First-principles data

1. rutile SnO2, nickel incorporated on the tin sublattice (Ni(Sn)), charge +1, spin 1/2, about C2v symmetry, nucleus: Sn with 6 O at 2.06 to 2.09 Å, 4.89 Å from the atom with the most spin, mean of 4 alike: DFT-HSE06 (remark: the isotropic part lacks core polarization) isotropic ¹¹⁹Sn hyperfine coupling constant A_iso 9.85 MHz, ¹¹⁹Sn dipolar hyperfine coupling T (A∥ = a_iso + 2T) -0.52 MHz
2. α-quartz SiO2 [P3221], Zr on Si's site next to a vacancy of Si, net spin 0 μB at charge 0 and 1 μB at charge -1: DFT-HSE06 (remark: a lower electronic state was found; the carrier changes its orbital on the way; one vibration describes it poorly; from an extrapolated curve; such barriers missed their lab check, and real ones can be far lower) classical electron trapping barrier from configuration-coordinate potential energy curves, defect charge 0 before capture 0.00 eV
3. molybdenum carbide Mo2C [Pbcn], Os impurity, chemical-potential range limited by precipitation of the pure elements or by vacancies forming spontaneously, without other compounds as competing phases: optB86b-vdW on r²SCAN geometries (remark: the same calculation in r2SCAN missed its lab check) equilibrium Ea for Mo-vacancy-assisted diffusion from the ground-state site, Mo-rich 5.19 eV, activation energy for Mo-vacancy-mediated diffusion at equilibrium under C-rich conditions, referenced to the most stable site 4.91 eV
4. non-crystalline In-Zn oxide of metal composition In:Zn = 1:3, O atom (bonded to 4 Zn; 3.91 Å from the defect) at an O vacancy (charge 0; the missing O was bonded to 4 Zn; nearest metals Zn at 1.6 Å, Zn at 1.8 Å, Zn at 1.9 Å, Zn at 2.1 Å and Zn at 3.5 Å): LAK on r²SCAN geometries (remark: such values missed their lab check; a learned potential made the glass) ¹⁷O C_Q -1.77 MHz
5. β-Si3N4 [P63/m], Ge on Si's site next to interstitial H, net spin 1 μB at charge -2 and 0 μB at charge -3, in a metastable form at charge -3: HISS (remark: it has rearranged away from the named sites; one charge is never the lowest (negative U); the pair isn't bound at some charges; such barriers missed their lab check, and real ones can be far lower) classical electron trapping barrier from configuration-coordinate potential energy curves, defect charge -2 before capture 0.21 eV, electron capture barrier from Marcus theory (initial charge state -2) 0.19 eV
6. Ge(100)-(2×1):H with H–Ge–Ge–H dimers, C atom (in CH3; bonded to 3 H, and to Ge of the surface) of reacted InMe3 (split into C2H6In (on Ge) and CH3 (on Ge)), 0.78 nm⁻² coverage: PBEsol ΔSCF on r²SCAN+rVV10 geometries (remark: its lab check passed, but had no case like this; other products may be lower) C 1s binding energy (referenced to the vacuum level of the adsorbate-free surface, calibrated to one measured line) 289.06 eV
7. HCO adsorbed on the Ru(0001) surface precovered with 5.9 × 10^14 O atoms/cm², slab cell with a surface area of 1.02 nm²: RPBE//rev-vdW-DF2 (remark: the same calculation in rev-vdW-DF2 missed its lab check on clean surfaces) energy of formation from CH4(g), H2O(g) and H2(g) 1.99 eV
8. AlN with 8.33% cation-site Sb doping in the layered-hexagonal (h-BN-type) phase, layers held planar, zero stress, one Al44Sb4N48 special quasirandom structure (SQS): r²SCAN+rVV10 average QTAIM atomic charge of Al 2.52 e, average QTAIM atomic charge of Sb 1.56 e, average QTAIM atomic charge of N -2.44 e